Computed values

According to revTPSS, ordered In1.5Ga0.5S3 (No. 146) (+3% biaxial strain in the (0001) plane) (remark: doubtful: the gap is so narrow that the bands may be inverted) has a mean electron mass of 0.06 electron masses.

According to DFT-PBE, NbYMg2O6 (No. 9) (remark: doubtful) has a mean electron mass of 4.43 electron masses.

At the DFT-PBEsol level, NaZnBO3 (C2/c) shows a mean electron mass of 0.45 electron masses.

At the RPBE level, AgNa3H4O4 (No. 8) (-2.25% uniaxial strain along [010]) shows a mean electron mass of 0.44 electron masses.

At the DFT-PBEsol level, CaCdMg2Se4 (No. 8) shows a mean electron mass of 0.19 electron masses.

At the DFT-PBEsol level, SnY2SiO7 (No. 8) shows a mean electron mass of 0.51 electron masses.

According to DFT-r2SCAN, tetragonal perovskite VPbO3 (+1.5% biaxial strain in the (001) plane) (remark: doubtful) has a mean electron mass of 3.45 electron masses.

At the DFT-PBE level, ordered Hf0.5Ti0.5O2 (No. 13) (remark: doubtful: the differences between the cells may be largely numerical noise or rounding) shows a mean electron mass of 3.48 electron masses.